DFT results

Compound; Symmetry; Case; Functional; Result
orthorhombic Hf3 Ir6 Lu1 Y2; Immm; -; MACE-MPA-0 (machine-learned potential); B0 167 GPa
trigonal Ge3 S2 Te4; P3m1; -; rev-vdW-DF2; DOS within ~0.2 eV of EF 0.723 states/eV per atom
orthorhombic Ni5 Pt7; Pmm2; -; PBEsol; "a 2.695 Å; lattice parameter b 8.002 Å; cell length c 7.400 Å; crystallographic density Dx 17.26 g/cm^3; ⟨dNN⟩ 2.565 Å; d_min(Ni–first shell) 2.533 Å"
monoclinic Nb1 O5 V1; Cc; +1% uniaxial strain along [010]; PET-OMAD-S (machine-learned potential); "E_strain 0.517 meV atom⁻¹; uniaxial normal stress (compression negative) 1.388 GPa"